Crystal	Case	Functional	Remark	Built-in voltage (top electron barrier minus bottom, at zero displacement field) [V]
orthorhombic (Pca2_1) Hf₀.₅Zr₀.₅O₂(111) ferroelectric capacitor with Ru(0001) electrodes at zero bias	6 cation planes thick, ordered alloy, hcp Ru strained to fit the film, abrupt single-domain model, polarization counted from cubic fluorite, with Sn in place of all the outermost cations at its top interface	r2SCAN+rVV10	not checked against measurements; such voltages were far off in lab checks, mostly with the wrong sign	0.34
Pca2_1 Hf₀.₅Zr₀.₅O₂(001) ferroelectric capacitor with RuAl(110) top and bottom electrodes in short circuit	8 cation planes thick, ordered alloy, CsCl-type RuAl strained to fit the film, abrupt single-domain model, polarization counted from cubic fluorite, with 1 O removed for each outermost cation at its top interface	LDA on r2SCAN+rVV10 geometries	not checked against measurements; a band edge may be pinned at the Fermi level; such voltages were far off in lab checks, mostly with the wrong sign	-0.64